Calculations on Pd₅AgAu₆ in Cmmm with r2SCAN yield a volume of 16.3 A^3/atom. With r2SCAN, we obtain for La₅Sn₃Br in P6₃/mcm a La-5d N(E_F) per eV per La atom of 0.60, a La-4f N(E_F) per eV per La atom of 0.052, a Sn-5s N(E_F) per eV per Sn atom of 0.003, a Sn-5p N(E_F) per eV per Sn atom of 0.10 and a Br-4p N(E_F) per eV per Br atom of 0.015. Calculations on C15 Au₂Bi with r2SCAN yield an Au-5d N(E_F) per eV per Au atom of 0.037, a Bi-6s N(E_F) per eV per Bi atom of 0.017 and a Bi-6p N(E_F) per eV per Bi atom of 0.37. With r2SCAN, we obtain for Ca₂Rh₃In in R3̄m an imaginary part of the interband dielectric function at 0.5 eV of 76, an imaginary part of the interband dielectric function at 0.75 eV of 54, an imaginary part of the interband dielectric function at 1 eV of 44, an imaginary part of the interband dielectric function at 1.25 eV of 29, an imaginary part of the interband dielectric function at 1.5 eV of 25 and an imaginary part of the interband dielectric function at 2 eV of 20.